r²SCAN run on PbFCl-type lanthanum fluoride sulfide finished: bulk modulus = 99 GPa